Simulation summary

CSi [P6_3mc, hexagonal], (0001) stacking fault (4,1), 4H polytype, stacking in Zhdanov notation, counted towards the silicon face by LDA on r²SCAN geometries -> electron potential energy discontinuity at the fault, positive if higher on the cation-face side -0.064 eV
OZn [P6_3mc, hexagonal], cubic stacking inclusion, four layers thick, on (0001), two-interface total by PBEsol on r²SCAN geometries -> electron potential energy discontinuity at the fault, positive if higher on the cation-face side -0.286 eV